Crystal, System, Method, Remark, log10(rate on Ru(0001) / rate on hydroxylated Si3N4) at 150 °C, log10(rate on Ru(0001) / rate on hydroxylated Si3N4) at 250 °C
bare Ru(0001) versus β-Si3N4(0001) with 6.0 OH and 6.0 NH per nm², "initial uptake of tricarbonyl(trimethylenemethane)ruthenium after the inhibitor acetic acid (100 Pa; a full layer wherever it stays), precursor at 10 Pa", transition-state theory on r2SCAN+rVV10 (no better than guessing on published processes), "this method missed its lab check on sticking probabilities; first steps on ideal surfaces, not a film's selectivity; the slab has a lower form; this approach missed its lab check on selectivity; uptake on Ru(0001) is rough; uptake on hydroxylated Si3N4 may be too low", -14.4, -10.8